gas-phase reaction SiH2Br2 + HF → SiH2FBr + HBr / PBE0-D3(BJ) / magnitude of the transition state's imaginary frequency: 215 cm-1 / F-H distance in the transition state (breaking bond): 1.015 Å / Si-Br distance in the transition state (breaking bond): 2.523 Å / Br-H distance in the transition state (forming bond): 1.883 Å / Si-F distance in the transition state (forming bond): 1.944 Å
the gas-phase reaction Si(nBu)F3 → SiHF3 + C4H8, C4H8: 1-butene / PBE0-D3(BJ) / magnitude of the transition state's imaginary frequency: 503 cm-1 / C-H distance in the transition state (breaking bond): 1.873 Å / Si-C distance in the transition state (breaking bond): 2.083 Å / Si-H distance in the transition state (forming bond): 1.557 Å
gas-phase reaction ZnMe(NHtBu) → ZnMe(NH2) + Me2C=CH2 / PBE0-D3(BJ) / magnitude of the transition state's imaginary frequency: 1063 cm-1 / C-H distance in the transition state (breaking bond): 1.707 Å / N-C distance in the transition state (breaking bond): 1.580 Å / N-H distance in the transition state (forming bond): 1.137 Å
gas-phase reaction GeCl3(NMe2) → GeHCl3 + MeN=CH2 / PBE0-D3(BJ) / magnitude of the transition state's imaginary frequency: 986 cm-1 / C-H distance in the transition state (breaking bond): 1.776 Å / Ge-N distance in the transition state (breaking bond): 1.933 Å / Ge-H distance in the transition state (forming bond): 1.737 Å
gas-phase reaction In(NiPr2)3 → In(NHiPr)(NiPr2)2 + propene / PBE0-D3(BJ) / magnitude of the transition state's imaginary frequency: 1157 cm-1 / C-H distance in the transition state (breaking bond): 1.642 Å / N-C distance in the transition state (breaking bond): 1.562 Å / N-H distance in the transition state (forming bond): 1.161 Å
gas-phase reaction Sn(OtBu)4 + NH3 → Sn(NH2)(OtBu)3 + tBuOH / PBE0-D3(BJ) / magnitude of the transition state's imaginary frequency: 1092 cm-1 / N-H distance in the transition state (breaking bond): 1.264 Å / Sn-O distance in the transition state (breaking bond): 2.208 Å / O-H distance in the transition state (forming bond): 1.225 Å / Sn-N distance in the transition state (forming bond): 2.152 Å
the gas-phase reaction SiH3(NMe2) + H2O → SiH3(OH) + HNMe2 / PBE0-D3(BJ) / magnitude of the transition state's imaginary frequency: 1090 cm-1 / O-H distance in the transition state (breaking bond): 1.248 Å / Si-N distance in the transition state (breaking bond): 1.864 Å / N-H distance in the transition state (forming bond): 1.238 Å / Si-O distance in the transition state (forming bond): 2.094 Å
gas-phase reaction AsMe3 + HF → AsMe2F + CH4 / PBE0-D3(BJ) / magnitude of the transition state's imaginary frequency: 846 cm-1 / F-H distance in the transition state (breaking bond): 1.332 Å / As-C distance in the transition state (breaking bond): 2.433 Å / C-H distance in the transition state (forming bond): 1.245 Å / As-F distance in the transition state (forming bond): 2.207 Å
gas-phase reaction cyclo[C(CH(CH3)2)CH2CH2C(CH3)CHCH] → cyclo[C(C(CH3)2)CH2CHC(CH3)CHCH] + H2 / PBE0-D3(BJ) / magnitude of the transition state's imaginary frequency: 2775 cm-1 / shortest C-H distance in the transition state (breaking bond): 1.523 Å / longest C-H distance in the transition state (breaking bond): 1.528 Å / H-H distance in the transition state (forming bond): 1.01 Å
the gas-phase reaction SiBr4 + H2S → SiBr3(SH) + HBr / PBE0-D3(BJ) / magnitude of the transition state's imaginary frequency: 344 cm-1 / S-H distance in the transition state (breaking bond): 1.472 Å / Si-Br distance in the transition state (breaking bond): 2.715 Å / Br-H distance in the transition state (forming bond): 1.892 Å / Si-S distance in the transition state (forming bond): 2.287 Å
gas-phase reaction SnF4 + H2O → SnF3(OH) + HF / PBE0-D3(BJ) / magnitude of the transition state's imaginary frequency: 610 cm-1 / O-H distance in the transition state (breaking bond): 1.247 Å / Sn-F distance in the transition state (breaking bond): 2.167 Å / F-H distance in the transition state (forming bond): 1.119 Å / Sn-O distance in the transition state (forming bond): 2.038 Å
gas-phase reaction Rh(CH2CHCH2)3 → Rh(CH2CHCH2) + CH2CHCH2CH2CHCH2 / PBE0-D3(BJ) / magnitude of the transition state's imaginary frequency: 329 cm-1 / shortest Rh-C distance in the transition state (breaking bond): 2.300 Å / longest Rh-C distance in the transition state (breaking bond): 2.332 Å / C-C distance in the transition state (forming bond): 1.951 Å
gas-phase reaction SiH3(OMe) → SiH4 + HCHO / PBE0-D3(BJ) / magnitude of the transition state's imaginary frequency: 681 cm-1 / C-H distance in the transition state (breaking bond): 1.439 Å / Si-O distance in the transition state (breaking bond): 2.112 Å / Si-H distance in the transition state (forming bond): 1.600 Å
gas-phase reaction GeH3(NMe2) → GeH2 + HNMe2 / PBE0-D3(BJ) / magnitude of the transition state's imaginary frequency: 1474 cm-1 / Ge-H distance in the transition state (breaking bond): 1.616 Å / Ge-N distance in the transition state (breaking bond): 1.993 Å / N-H distance in the transition state (forming bond): 1.505 Å
gas-phase reaction HfH4 + H2O → HfH3(OH) + H2 / PBE0-D3(BJ) / magnitude of the transition state's imaginary frequency: 964 cm-1 / O-H distance in the transition state (breaking bond): 1.148 Å / Hf-H distance in the transition state (breaking bond): 1.977 Å / H-H distance in the transition state (forming bond): 1.129 Å / Hf-O distance in the transition state (forming bond): 2.144 Å
gas-phase reaction CH3CH(CH3)OH → CH3CHCH2 + H2O / PBE0-D3(BJ) / magnitude of the transition state's imaginary frequency: 1970 cm-1 / C-H distance in the transition state (breaking bond): 1.385 Å / C-O distance in the transition state (breaking bond): 1.909 Å / O-H distance in the transition state (forming bond): 1.271 Å
gas-phase reaction La(nPr)3 → LaH(nPr)2 + propene / PBE0-D3(BJ) / magnitude of the transition state's imaginary frequency: 303 cm-1 / C-H distance in the transition state (breaking bond): 2.061 Å / La-C distance in the transition state (breaking bond): 2.788 Å / La-H distance in the transition state (forming bond): 2.153 Å
gas-phase reaction Ru(Me-amd)2(CO)2 + H2 → RuH(Me-amd)(CO)2 + HMe-amd, Me-amd: N,N'-dimethylacetamidinato / PBE0-D3(BJ) / magnitude of the transition state's imaginary frequency: 361 cm-1 / H-H distance in the transition state (breaking bond): 0.777 Å / Ru-N distance in the transition state (breaking bond): 2.788 Å / N-H distance in the transition state (forming bond): 1.997 Å / Ru-H distance in the transition state (forming bond): 2.315 Å
the gas-phase reaction tmeda → CH3N(CH3)CHCH2 + HN(CH3)2, tmeda: tetramethylethylenediamine / PBE0-D3(BJ) / magnitude of the transition state's imaginary frequency: 992 cm-1 / C-H distance in the transition state (breaking bond): 1.727 Å / C-N distance in the transition state (breaking bond): 1.535 Å / N-H distance in the transition state (forming bond): 1.146 Å
the gas-phase reaction HiPr-amd → CH3CH(CH3)NC(CH3)NC(CH3)CH3 + H2, HiPr-amd: N,N'-diisopropylacetamidine / PBE0-D3(BJ) / magnitude of the transition state's imaginary frequency: 1040 cm-1 / C-H distance in the transition state (breaking bond): 1.759 Å / N-H distance in the transition state (breaking bond): 1.475 Å / H-H distance in the transition state (forming bond): 0.90 Å
gas-phase reaction ZnCl(OMe) → ZnHCl + HCHO / PBE0-D3(BJ) / magnitude of the transition state's imaginary frequency: 510 cm-1 / C-H distance in the transition state (breaking bond): 1.695 Å / Zn-O distance in the transition state (breaking bond): 2.035 Å / Zn-H distance in the transition state (forming bond): 1.624 Å
gas-phase reaction ZrCl3(OMe) → ZrHCl3 + HCHO / PBE0-D3(BJ) / magnitude of the transition state's imaginary frequency: 297 cm-1 / C-H distance in the transition state (breaking bond): 2.358 Å / Zr-O distance in the transition state (breaking bond): 2.312 Å / Zr-H distance in the transition state (forming bond): 1.864 Å
gas-phase reaction Bi(OMe)3 → BiH(OMe)2 + HCHO / PBE0-D3(BJ) / magnitude of the transition state's imaginary frequency: 514 cm-1 / C-H distance in the transition state (breaking bond): 1.507 Å / Bi-O distance in the transition state (breaking bond): 2.571 Å / Bi-H distance in the transition state (forming bond): 1.955 Å
the gas-phase reaction Al(N(CH3)2)2(MeCp) → Al(cyclo[C(CH2)CHCHCHCH])(N(CH3)2) + HN(CH3)2 / PBE0-D3(BJ) / magnitude of the transition state's imaginary frequency: 290 cm-1 / C-H distance in the transition state (breaking bond): 1.685 Å / Al-N distance in the transition state (breaking bond): 1.965 Å / N-H distance in the transition state (forming bond): 1.137 Å
gas-phase reaction CH3CH(CH3)NCCH2 → CH3CHCH2 + CH2CNH / ωB97M-V / magnitude of the transition state's imaginary frequency: 1374 cm-1 / C-H distance in the transition state (breaking bond): 1.267 Å / C-N distance in the transition state (breaking bond): 2.319 Å / N-H distance in the transition state (forming bond): 1.493 Å
the gas-phase reaction Pb(OEt)2 → Pb(OH)(OEt) + C2H4 / PBE0-D3(BJ) / magnitude of the transition state's imaginary frequency: 1240 cm-1 / C-H distance in the transition state (breaking bond): 1.625 Å / O-C distance in the transition state (breaking bond): 1.616 Å / O-H distance in the transition state (forming bond): 1.106 Å
gas-phase reaction Sc(Me-amd)Cp2 → Sc(CH3)Cp2 + CH3NCNCH3, Me-amd: N,N'-dimethylacetamidinate / PBE0-D3(BJ) (remark: a bond opens before this saddle, over an unknown barrier) / magnitude of the transition state's imaginary frequency: 312 cm-1 / C-C distance in the transition state (breaking bond): 2.305 Å / Sc-N distance in the transition state (breaking bond): 3.892 Å / Sc-C distance in the transition state (forming bond): 2.302 Å
gas-phase reaction Sb(iBu)3 → SbH(iBu)2 + Me2C=CH2 / PBE0-D3(BJ) / magnitude of the transition state's imaginary frequency: 1047 cm-1 / C-H distance in the transition state (breaking bond): 1.394 Å / Sb-C distance in the transition state (breaking bond): 2.842 Å / Sb-H distance in the transition state (forming bond): 1.945 Å
the gas-phase reaction La(OiPr)3 + H2O → La(OH)(OiPr)2 + iPrOH / PBE0-D3(BJ) / magnitude of the transition state's imaginary frequency: 779 cm-1 / O-H distance in the transition state (breaking bond): 1.208 Å / La-O distance in the transition state (breaking bond): 2.404 Å / O-H distance in the transition state (forming bond): 1.215 Å / La-O distance in the transition state (forming bond): 2.458 Å
gas-phase reaction Fe(dmap)2 + H2O → Fe(OH)(dmap) + Hdmap, dmap: 1-dimethylamino-2-propoxo / PBE0-D3(BJ) (remark: a ground state's spin is unsure) / magnitude of the transition state's imaginary frequency: 777 cm-1 / O-H distance in the transition state (breaking bond): 1.208 Å / Fe-O distance in the transition state (breaking bond): 2.128 Å / O-H distance in the transition state (forming bond): 1.213 Å / Fe-O distance in the transition state (forming bond): 2.113 Å
the gas-phase reaction SnH3(OEt) → SnH4 + MeCHO / PBE0-D3(BJ) / magnitude of the transition state's imaginary frequency: 765 cm-1 / C-H distance in the transition state (breaking bond): 1.420 Å / Sn-O distance in the transition state (breaking bond): 2.346 Å / Sn-H distance in the transition state (forming bond): 1.891 Å
gas-phase reaction SiH3OCH3 → SiHOCH3 + H2 / PBE0-D3(BJ) / magnitude of the transition state's imaginary frequency: 1217 cm-1 / shortest Si-H distance in the transition state (breaking bond): 1.514 Å / longest Si-H distance in the transition state (breaking bond): 1.688 Å / H-H distance in the transition state (forming bond): 1.207 Å